DFT-r2SCAN run on wurtzite gallium nitride (P63mc), hydrogen–vacancy complex (H_{i}–V_{Ga}), total spin moment of 2 μB in the 0 charge state and 1 μB in the -1 charge state (remark: the spin is unsure; such energies were too low in their lab check) finished: vertical luminescence energy for conduction-band electron capture, initial defect charge 0 = 1.15 eV, E_abs for electron photoemission to the conduction band from q = -1 (vertical) = 1.86 eV, vertical emission energy for radiative capture of a hole by the defect in charge state -1 = 0.50 eV, vertical optical transition energy for hole ionization at q = 0 = 1.21 eV